Formula  Symmetry  Functional  Remark  Result
trigonal SrSbBiO<sub>6</sub>  P312  optPBE-vdW  -  energy of formation -1.8 eV/atom
tetragonal Pt<sub>2</sub>NiGa  P4/mmm  DFT (PBEsol)  -  bulk modulus 229 GPa
Ti2TaCu3  Pmmm  HSE12s  doubtful: it relaxed to a cell whose proportions differ from the given one's by over 8%  lowest optical phonon at the zone centre (negative if imaginary) 60.49 cm⁻¹
LuNa2GaS4  I-4  PET-OMat-S (machine-learned potential)  -  volume 27 Å³/atom